{"formula": "SiH3SiH* → SiH3* + SiH* on Si-terminated tetragonal MoSi2(112)", "xc": "harmonic transition-state theory on RPBE//rev-vdW-DF2", "log10 of the forward rate constant in s⁻¹ at 200 °C": 5.3, "log10 of the forward rate constant in s⁻¹ at 300 °C": 6.5, "log10 of the forward rate constant in s⁻¹ at 400 °C": 7.3}
{"formula": "a-InGaZnO (In:Ga:Zn = 5:1:3)", "case": "Zn atom (bonded to 5 O; 2.63 Å from the defect) at interstitial H (charge -1; as a hydroxyl; nearest metals Ga at 2.4 Å, Ga at 2.6 Å, Zn at 2.6 Å, In at 2.7 Å and In at 2.8 Å)", "xc": "r2SCAN meta-GGA", "remark": "such values missed their lab check; a learned potential made the glass; it may ionize in a larger cell; metals trap two of the electrons, and in HSE06 such forms are almost never as stable as charge +1; includes a lasting rearrangement of the glass", "QCC C_Q for Zn-67 [MHz]": -11.5, "η (EFG)": 0.34}
{"formula": "β-Si3N4", "sg": "P63/m, No. 176", "case": "carbon–boron complex (C_N–B_Si), charge +1, spin 1/2, on the N site with 3 Si at a mean 1.73 Å, about C1 symmetry, nucleus: N with 3 Si at 1.73 to 1.74 Å, 2.77 Å from the atom with the most spin", "xc": "HSE06 hybrid DFT", "¹⁴N A-tensor eigenvalue of smallest magnitude [MHz]": 7.04, "¹⁴N principal hyperfine coupling constant (middle by magnitude) [MHz]": 7.13, "¹⁴N hyperfine A-tensor eigenvalue with the largest absolute value [MHz]": 14.1, "core contribution to A_iso(¹⁴N) [MHz]": -2.07}
{"formula": "a-InGaZnO (In:Ga:Zn = 5:1:6)", "case": "Zn atom (bonded to 4 O; 3.24 Å from the defect) at an O vacancy holding one H (charge +1; as H on metal; the missing O was bonded to 1 In, 1 Ga and 1 Zn; nearest metals Ga at 1.8 Å, In at 2.0 Å, Zn at 2.8 Å, In at 3.4 Å and Zn at 3.7 Å)", "xc": "r2SCAN meta-GGA", "remark": "not checked against measurements; a learned potential made the glass; without the cell's charged background, about 0.2 eV higher per unit of positive charge; with the core hole its sign may differ", "initial-state Zn 1s core-level binding energy shift relative to the Zn average in the defect-free film [eV]": -0.03, "Zn 1s binding energy shift in the initial-state approximation, relative to the same atom without the defect [eV]": 0.04}
{"formula": "clean W(110)", "case": "reaction Hf(NMe2)4 → Hf(NMe2)3* + NMe2* (Hf(NMe2)4 = tetrakis(dimethylamido)hafnium) at a full inhibitor layer of ethanol (bound by EtOH → C2H5O* + ½ H2; 6.7 per nm²), 1.48 nm² cell", "xc": "optB88-vdW//r2SCAN+rVV10", "remark": "not checked against measurements; a product has no bond to the surface, and might desorb; the inhibitors move aside, over an unknown barrier", "reaction energy before product desorption, relative to the separated reactants [eV]": 1.99}
{"formula": "wurtzite GaN", "sg": "P63mc, No. 186", "case": "tantalum interstitial defect (Ta_i), in its lowest form at each charge", "xc": "HSE06 hybrid DFT", "remark": "the same atoms are lower as another defect; not checked against measurements", "(+3/+2) charge transition level above the VBM at -1.5% hydrostatic volume change [eV]": 2.203, "(+3/+2) charge transition level above the VBM at +1.5% hydrostatic volume change [eV]": 2.188, "CTL (+3/+2) referenced to the valence band edge, +2% in-plane biaxial strain on (001) [eV]": 2.237, "defect level E(+3/+2) − Ev in the most stable orientation, uniaxially stressed along [100] to -1% strain [eV]": 2.116, "defect level E(+3/+2) − Ev in the most stable orientation, uniaxially stressed along [100] to +1% strain [eV]": 2.202}
{"formula": "zinc-blende GaAs", "sg": "F-43m, No. 216", "case": "boron atom occupying a gallium lattice site (B_Ga), neutral, 1e20 defects/cm³", "xc": "PBEsol (partly with r2SCAN force constants) + T-matrix and Boltzmann transport", "remark": "the same calculation in r2SCAN missed its lab check", "κph at T = 200 K [W/(m K)]": 39.4, "κph at T = 400 K [W/(m K)]": 20.4, "κph at T = 600 K [W/(m K)]": 13.5}
{"formula": "HfO2 in the tetragonal P42/nmc structure with Fe replacing 12.5% of the cations, charge-balanced by vacancies on 3.12% of the O sites", "case": "stress-free, one quasi-random Hf28Fe4O62 cell", "xc": "r2SCAN+rVV10", "remark": "not checked against measurements; the tetragonal cell is distorted, and is tetragonal only on average", "Hill-averaged bulk modulus [GPa]": 219, "Hill average of the shear modulus, μH [GPa]": 87}
{"formula": "Cl-transfer step from adsorbed SiH2Cl2 to the Ir(111) surface, SiH2Cl2* → SiH2Cl* + Cl*", "xc": "optB88-vdW//rev-vdW-DF2", "remark": "the same calculation in rev-vdW-DF2 missed its lab check; it probably has a faster way to split; only an estimate, as no saddle converged; a reactant or product has no intact minimum", "apparent activation energy relative to the gas-phase reactant [eV]": -0.38}
{"formula": "gas-phase reaction Ru(cyclo[CHCHCHCHN])(EtCp) + SiH(NH2)3 → RuH(cyclo[CHCHCHCHN]) + Si(NH2)3(cyclo[C(CH2CH3)CHCHCHCH])", "case": "second reactant: a molecular model of a hydride on nitride; surface modeled: silicon nitride", "xc": "ωB97X-D3(BJ)", "R_Ru–C (reacting bond in reactant 1) [angstrom]": 2.16, "Mayer bond order of the reacting Ru-C bond in the first reactant": 2.51, "atomic charge of Ru in the first reactant from Hirshfeld population analysis [e]": 0.31, "r(Si-H) for the reacting bond of reactant 2 [angstrom]": 1.49, "Si-H Mayer BO (reacting bond, reactant 2)": 0.95, "Si Hirshfeld charge (reactant 2) [e]": 0.42}
{"formula": "zinc-blende SiGe", "sg": "F-43m, No. 216", "case": "iron atom occupying a silicon lattice site (Fe_Si), an ordered alloy, net spin 5 μB at charge -1 and 4 μB at charge -2", "xc": "DD-r2SCAN", "remark": "such barriers missed their lab check, and real ones can be far lower", "classical electron trapping barrier from configuration-coordinate potential energy curves, defect charge -1 before capture [eV]": 0.01, "Eb (Marcus), electron capture, q = -1 [eV]": 0.01}
{"formula": "Rh", "sg": "Fm-3m, No. 225", "case": "free-standing 1.1 nm thick (111) film, 5 atomic layers, with 8 Cl atoms/nm² adsorbed in an ordered layer on the top face", "xc": "RPBE on rescaled r2SCAN geometries", "remark": "not checked against measurements; the adsorbed atoms are so close that they probably repel and overlap", "E_ads per Cl atom (vs. ½ Cl2, negative = exothermic, ZPE excluded) [eV]": -0.87}
{"formula": "α-cristobalite SiO2(101) with 4.9 single silanols per nm²", "case": "adsorbed product of the step O-Hf(NEt2)3* → O-Hf(NHEt)(NEt2)2* + CH2=CH2 (earlier: Hf(NEt2)4 binds at O-H and loses NEt2 as HNEt2), coverage 0.61 per nm²", "xc": "r2SCAN on r2SCAN+rVV10 geometries", "remark": "the product may have lower forms", "E_vac(with adsorbate) − E_vac(without adsorbate) [eV]": -0.49}
{"formula": "Σ67 (337)[1-10] symmetric tilt grain boundary in fcc Au", "xc": "PBEsol with spin–orbit coupling + Landauer transport", "remark": "the same calculation in r2SCAN missed its lab check; a lower structure may exist; may depend on the cell's size; the boundary changed form in its last relaxation", "resistance-area product [fΩ m²]": 0.129, "mean electron reflection probability [%]": 10.1, "areal Landauer conductance [×10¹⁵ S/m²]": 0.7830}
{"formula": "bare Mo(110) as against amorphous HfO2 with 6.7 × 10¹⁴ OH/cm²", "case": "initial uptake of tetrakis(dimethylamido)hafnium after the inhibitor butylphosphonic acid (100 Pa; a layer with a one-molecule gap in each cell wherever it stays), precursor at 10 Pa", "xc": "transition-state theory on r2SCAN+rVV10 (no better than guessing on published processes)", "remark": "this method missed its lab check on sticking probabilities; first steps on ideal surfaces, not a film's selectivity; one patch of a glass that a learned potential made; the limits are for a further step that takes 1 s or no time; this approach missed its lab check on selectivity; uptake on HfO2 may be too high; uptake on Mo(110) may be too low", "minimum log10 ratio of the uptake rate on Mo(110) to that on HfO2 at 350 °C": -38.0, "upper estimate of log10 of the uptake rate on Mo(110) relative to HfO2 at 350 °C": -35.7}
{"formula": "an isolated pair of neutral Ca and Ru atoms", "case": "lowest electronic state found, spin-unrestricted", "xc": "scalar-relativistic r2SCAN", "⟨S²⟩ value at R = 2 Å": 2.03}
{"formula": "wet-etch reaction in which HCl in water breaks the Si-Si bond of silicon modeled as a Si(SiH3)F2-SiH3 cluster", "case": "3 further explicit waters, etchant at 1 mol/L, its parts already together, associative path", "xc": "ωB97M-V/SMD//B3LYP-D4", "remark": "this method missed its lab check; in ωB97M-V/SMD it lies below a neighboring minimum, so is no barrier from that side", "free energy of TS1 (Si–Cl formation with H transfer) relative to the isolated reactants at 25 °C [kJ mol⁻¹]": 17.6}
{"formula": "SnZn2O4", "sg": "P4122, No. 91", "case": "silver atom occupying a tin lattice site (Ag_Sn)", "xc": "r2SCAN meta-GGA", "remark": "the spin is unsure", "local magnetic moment on the Ag atom in charge state -2, within its PAW sphere [μB]": 0.44}
{"formula": "3C-GaP", "case": "silicon atom occupying a gallium lattice site (Si_Ga), charge +1, no free-carrier scattering, 1e20 defects/cm³, 300 K, relaxation-time approximation", "xc": "HSE06 (partly with r2SCAN force constants) + T-matrix and Boltzmann transport", "remark": "the same calculation in r2SCAN missed its lab check on dopants that give free carriers; the defect's scattering is probably a little low", "frequency below which phonons contribute 50% of κL [THz]": 1.9, "MFP below which phonons contribute 50% of the lattice thermal conductivity [nm]": 770}
{"formula": "the gas-phase ion-pair formation e⁻ + RhOI → RhI⁺ + O⁻ + e⁻", "xc": "ωB97M-V//ωB97X-D3(BJ)", "remark": "not checked against measurements; unsure, as CCSD(T) disagrees; includes a large, rough spin-orbit shift; a ground state's spin is unsure", "thermochemical onset at 0 K [eV]": 10.24}
{"formula": "V2C", "sg": "Pbcn, No. 60", "case": "r2SCAN structure, axes a < c < b", "xc": "LAK", "(ρ₀λ)_a, constant mean free path [×10⁻¹⁶ Ω m²]": 18.1, "ρ₀λ product along b (constant mean free path approximation) [×10⁻¹⁶ Ω m²]": 28.8, "ρλ along the c axis at constant λ [×10⁻¹⁶ Ω m²]": 17.4, "ρλ (constant λ, from direction-averaged σ) [×10⁻¹⁶ Ω m²]": 20.4}
{"formula": "reaction tmm* + O* → CH2C(CH)CH2* + OH* on Ru(0001)", "case": "tmm: trimethylenemethane", "xc": "harmonic transition-state theory on r2SCAN+rVV10//rev-vdW-DF2", "remark": "the same calculation in rev-vdW-DF2 missed its lab check on barriers", "log10 k_fwd (s⁻¹ per site, unit coverages) at 200 °C": -5.8, "log10 k_fwd (s⁻¹ per site, unit coverages) at 300 °C": -2.5, "log10 k_fwd (s⁻¹ per site, unit coverages) at 400 °C": -0.1, "300 °C reverse rate constant per site at unit coverages, log10(k/s⁻¹)": 4.7}
{"formula": "corundum (Al2O3)", "case": "palladium atom occupying an aluminum lattice site (Pd_Al), net spin 1 μB at charge 0 and 2 μB at charge -1", "xc": "r2SCAN meta-GGA", "remark": "the carrier changes its orbital on the way; such barriers missed their lab check, and real ones can be far lower", "classical electron trapping barrier from configuration-coordinate potential energy curves, defect charge 0 before capture [eV]": 1.31, "Eb (Marcus), electron capture, q = 0 [eV]": 1.58, "non-radiative hole-capture barrier by Marcus theory, starting from charge state -1 [eV]": 0.54}
{"formula": "bare monoclinic ZrO2(-111)", "case": "ordered monolayer of the amine C18H39N (R-NH2 → RNH2*, R = octadecyl), 2.25 molecules per nm², 1 per cell", "xc": "rev-vdW-DF2", "remark": "not checked against measurements", "grafting energy per molecule from the vapour onto the ungrafted surface (favourable when negative) [eV]": -2.78, "area-normalised energy of reaction between the uncoated substrate and the vapour (negative when exothermic) [eV/nm²]": -6.3}